{"formula": "trigonal CoCd2Br6(11-22) slab", "sg": "P-31m", "xc": "r²SCAN+rVV10", "surface energy [J/m2]": 0.28}
{"formula": "monoclinic Ga2Ca3N4", "sg": "C2/c", "xc": "HSE06", "calculated band gap [eV]": 3.18}
{"formula": "tetragonal BiPd40Mg8Sb7", "sg": "I4/mmm", "xc": "r2SCAN", "shear modulus [GPa]": 51, "Young's modulus [GPa]": 137}
{"formula": "monoclinic Zn16PbSi7O40", "sg": "Cm", "xc": "r2SCAN", "volume [Å³/atom]": 13.9}